Computed values

With DFT (r2SCAN), we obtain for orthorhombic Ni₃Si₂ (Pmma, orthorhombic) a density of 6.69 g/cm³, a cohesive energy of 5.11 eV/atom and a states at Fermi level of 0.487 per eV per atom. When Ni3Si2 (orthorhombic, Cmc21) is measured, the density is 6.71 g/cm³ (calculated from X-ray lattice constants). Calculations on orthorhombic SrPtO₃ (Pnma, orthorhombic) with DFT (r2SCAN) yield a density of 8.78 g/cm³, an energy above competing phases of 59 meV/atom and a cohesive energy of 4.86 eV/atom. Calculations on tetragonal YPaO₄ (I4₁/amd, tetragonal) with DFT (r2SCAN) yield a density of 8.26 g/cm³, an energy above competing phases of -156 meV/atom and a cohesive energy of 7.66 eV/atom. Calculations on tetragonal La₄GeSe₃ (I4/mmm, tetragonal) with DFT (r2SCAN) yield a density of 6.15 g/cm³, an energy above competing phases of -4 meV/atom, a cohesive energy of 5.42 eV/atom and a states at Fermi level of 0.40 per eV per atom. With DFT (r2SCAN), we obtain for orthorhombic CaTi₂O₅ (Pmmn, orthorhombic) a density of 3.49 g/cm³, an energy above competing phases of 24 meV/atom and a cohesive energy of 6.59 eV/atom. Calculations on tetragonal Y₄GaTe₃ (P4₁22, tetragonal) with DFT (r2SCAN) yield a density of 5.80 g/cm³, an energy above competing phases of -5 meV/atom, a cohesive energy of 4.68 eV/atom and a states at Fermi level of 0.31 per eV per atom. Calculations on triclinic NaY₁₁Zr₃TcO₂₄ (P1, triclinic) with DFT (r2SCAN) yield a density of 5.04 g/cm³, an energy above competing phases of 119 meV/atom and a cohesive energy of 6.99 eV/atom. With DFT (r2SCAN), we obtain for orthorhombic TlAuSe (Cmcm, orthorhombic) a density of 8.97 g/cm³, an energy above competing phases of 32 meV/atom and a cohesive energy of 2.98 eV/atom. With DFT (r2SCAN), we obtain for orthorhombic Mg₃Sc₇N₉ (Amm2, orthorhombic) a density of 3.81 g/cm³, an energy above competing phases of 123 meV/atom and a cohesive energy of 5.75 eV/atom. Calculations on orthorhombic CaAgSF (Pcca, orthorhombic) with r2SCAN+rVV10 yield a density of 4.86 g/cm³, an energy above competing phases of 13 meV/atom and a cohesive energy of 4.58 eV/atom. With DFT (r2SCAN), we obtain for monoclinic SrNb₃Cl₃F₆ (C2/m, monoclinic) a density of 3.94 g/cm³, an energy above competing phases of 34 meV/atom and a cohesive energy of 5.09 eV/atom. With DFT (r2SCAN), we obtain for orthorhombic MnTiO₄ (Cmmm, orthorhombic) a density of 4.70 g/cm³, an energy above competing phases of 20 meV/atom and a cohesive energy of 5.86 eV/atom.